Computed values

We ran DFT-r2SCAN on an O atom (bonded to 1 In, 2 Ga and 1 Zn at 1.98 to 2.23 Å) in a-In–Ga–Zn–O with cation ratio In:Ga:Zn = 1:3:2 (undefected host, quenched structure no. 8) (remark: such values missed their lab check; a learned potential made the glass) and found that its ¹⁷O quadrupolar coupling constant C_Q is 2.29 MHz and its asymmetry parameter of the nuclear quadrupole interaction is 0.50.